Computed values

* intermetallic Hf4CuAg (space group #123): DFT-r2SCAN absorption cross section per unit volume of a small sphere in water from 400 to 700 nm 12 μm²/μm³, absorption cross section per unit volume of a small sphere in water from 700 to 1350 nm 5.1 μm²/μm³
* calcium copper antimonide (Ca3Cu2Sb3) (space group #63): DFT-r2SCAN absorption cross section per unit volume of a small sphere in water from 400 to 700 nm 10 μm²/μm³, absorption cross section per unit volume of a small sphere in water from 700 to 1350 nm 5.4 μm²/μm³
* neodymium iridium germanide (NdIrGe2) (space group #71): DFT-r2SCAN absorption cross section per unit volume of a small sphere in water from 400 to 700 nm 12 μm²/μm³, absorption cross section per unit volume of a small sphere in water from 700 to 1350 nm 6.9 μm²/μm³
* intermetallic Zr2Zn3Al (space group #25): DFT-r2SCAN absorption cross section per unit volume of a small sphere in water from 400 to 700 nm 15 μm²/μm³, absorption cross section per unit volume of a small sphere in water from 700 to 1350 nm 5.7 μm²/μm³
* intermetallic YRh2Al3 (space group #191): DFT-r2SCAN absorption cross section per unit volume of a small sphere in water from 400 to 700 nm 25 μm²/μm³, absorption cross section per unit volume of a small sphere in water from 700 to 1350 nm 6.7 μm²/μm³
* praseodymium indium germanide (Pr2InGe2) (space group #127): DFT-r2SCAN absorption cross section per unit volume of a small sphere in water from 400 to 700 nm 13 μm²/μm³, absorption cross section per unit volume of a small sphere in water from 700 to 1350 nm 4.1 μm²/μm³
* intermetallic Ca2NiSn3 (space group #8): DFT-r2SCAN absorption cross section per unit volume of a small sphere in water from 400 to 700 nm 15 μm²/μm³, absorption cross section per unit volume of a small sphere in water from 700 to 1350 nm 5.4 μm²/μm³
* rhodium aluminum silicide (Rh6Al5Si) (space group #71): DFT-r2SCAN absorption cross section per unit volume of a small sphere in water from 400 to 700 nm 18 μm²/μm³, absorption cross section per unit volume of a small sphere in water from 700 to 1350 nm 7.1 μm²/μm³
* CdAg2GeTe2Se2 (space group #42): r2SCAN+rVV10 absorption cross section per unit volume of a small sphere in water from 400 to 700 nm 7.4 μm²/μm³, absorption cross section per unit volume of a small sphere in water from 700 to 1350 nm 2.9 μm²/μm³
* intermetallic Nb2CuZn (space group #123): DFT-r2SCAN absorption cross section per unit volume of a small sphere in water from 400 to 700 nm 12 μm²/μm³, absorption cross section per unit volume of a small sphere in water from 700 to 1350 nm 6.2 μm²/μm³
* Bi2AgTeS3 (space group #166): r2SCAN+rVV10 absorption cross section per unit volume of a small sphere in water from 400 to 700 nm 6.2 μm²/μm³, absorption cross section per unit volume of a small sphere in water from 700 to 1350 nm 3.7 μm²/μm³
* TaRh6Be5 (space group Immm): DFT-r2SCAN absorption cross section per unit volume of a small sphere in water from 400 to 700 nm 13 μm²/μm³, absorption cross section per unit volume of a small sphere in water from 700 to 1350 nm 6.2 μm²/μm³
* Ti2Ge3Si (space group #20): DFT-r2SCAN absorption cross section per unit volume of a small sphere in water from 400 to 700 nm 9.9 μm²/μm³, absorption cross section per unit volume of a small sphere in water from 700 to 1350 nm 5.1 μm²/μm³
* Cu2PdSiS4 (space group I-42m): DFT-r2SCAN absorption cross section per unit volume of a small sphere in water from 400 to 700 nm 8.1 μm²/μm³, absorption cross section per unit volume of a small sphere in water from 700 to 1350 nm 20 μm²/μm³
* SrAl2Sn2 (space group P-3m1): DFT-r2SCAN absorption cross section per unit volume of a small sphere in water from 400 to 700 nm 7.2 μm²/μm³, absorption cross section per unit volume of a small sphere in water from 700 to 1350 nm 1.3 μm²/μm³
* intermetallic Hf2Ni2Ir (space group #127): DFT-r2SCAN absorption cross section per unit volume of a small sphere in water from 400 to 700 nm 14 μm²/μm³, absorption cross section per unit volume of a small sphere in water from 700 to 1350 nm 5.5 μm²/μm³
* intermetallic Ag2Zn8Ga (space group #12): DFT-r2SCAN absorption cross section per unit volume of a small sphere in water from 400 to 700 nm 7.5 μm²/μm³, absorption cross section per unit volume of a small sphere in water from 700 to 1350 nm 1.4 μm²/μm³
* magnesium gold germanide (Mg5Au2Ge) (space group #55): DFT-r2SCAN absorption cross section per unit volume of a small sphere in water from 400 to 700 nm 14 μm²/μm³, absorption cross section per unit volume of a small sphere in water from 700 to 1350 nm 3.6 μm²/μm³
* GdRh3B (space group Pm-3m): DFT-r2SCAN absorption cross section per unit volume of a small sphere in water from 400 to 700 nm 11 μm²/μm³, absorption cross section per unit volume of a small sphere in water from 700 to 1350 nm 3.5 μm²/μm³
* Ru2AlGe (space group P4/mmm): DFT-r2SCAN absorption cross section per unit volume of a small sphere in water from 400 to 700 nm 10 μm²/μm³, absorption cross section per unit volume of a small sphere in water from 700 to 1350 nm 14 μm²/μm³
* intermetallic Sr5Au2In (space group #140): DFT-r2SCAN absorption cross section per unit volume of a small sphere in water from 400 to 700 nm 52 μm²/μm³, absorption cross section per unit volume of a small sphere in water from 700 to 1350 nm 7.3 μm²/μm³
* calcium bismuth nitride (Ca7Bi3N2) (space group #139): r2SCAN+rVV10 absorption cross section per unit volume of a small sphere in water from 400 to 700 nm 3.3 μm²/μm³, absorption cross section per unit volume of a small sphere in water from 700 to 1350 nm 10 μm²/μm³
* intermetallic LaAu3 (space group #225): DFT-r2SCAN absorption cross section per unit volume of a small sphere in water from 400 to 700 nm 30 μm²/μm³, absorption cross section per unit volume of a small sphere in water from 700 to 1350 nm 3.8 μm²/μm³
* intermetallic Y2Pt4Zn3 (space group #64): DFT-r2SCAN absorption cross section per unit volume of a small sphere in water from 400 to 700 nm 17 μm²/μm³, absorption cross section per unit volume of a small sphere in water from 700 to 1350 nm 5.2 μm²/μm³
* CaMg5Pd2 (space group Immm): DFT-r2SCAN absorption cross section per unit volume of a small sphere in water from 400 to 700 nm 30 μm²/μm³, absorption cross section per unit volume of a small sphere in water from 700 to 1350 nm 2.2 μm²/μm³
* TiPt3 (space group P63/mmc): DFT-r2SCAN absorption cross section per unit volume of a small sphere in water from 400 to 700 nm 7.0 μm²/μm³, absorption cross section per unit volume of a small sphere in water from 700 to 1350 nm 2.3 μm²/μm³
* intermetallic SrLaRh (space group #156): r2SCAN+rVV10 absorption cross section per unit volume of a small sphere in water from 400 to 700 nm 20 μm²/μm³, absorption cross section per unit volume of a small sphere in water from 700 to 1350 nm 7.5 μm²/μm³
* MnGa (space group I4/mmm): DFT-r2SCAN absorption cross section per unit volume of a small sphere in water from 400 to 700 nm 14 μm²/μm³, absorption cross section per unit volume of a small sphere in water from 700 to 1350 nm 5.6 μm²/μm³
* IrAgZn4 (space group C2/m): DFT-r2SCAN absorption cross section per unit volume of a small sphere in water from 400 to 700 nm 18 μm²/μm³, absorption cross section per unit volume of a small sphere in water from 700 to 1350 nm 5.1 μm²/μm³
* Mg2Cu2Si (space group C2/c): DFT-r2SCAN absorption cross section per unit volume of a small sphere in water from 400 to 700 nm 12 μm²/μm³, absorption cross section per unit volume of a small sphere in water from 700 to 1350 nm 4.2 μm²/μm³
* calcium hafnium zirconium arsenide (Ca2HfZrAs4) (space group #10): DFT-r2SCAN absorption cross section per unit volume of a small sphere in water from 400 to 700 nm 16 μm²/μm³, absorption cross section per unit volume of a small sphere in water from 700 to 1350 nm 3.8 μm²/μm³
* intermetallic LaRhZn11 (space group #12): DFT-r2SCAN absorption cross section per unit volume of a small sphere in water from 400 to 700 nm 14 μm²/μm³, absorption cross section per unit volume of a small sphere in water from 700 to 1350 nm 3.9 μm²/μm³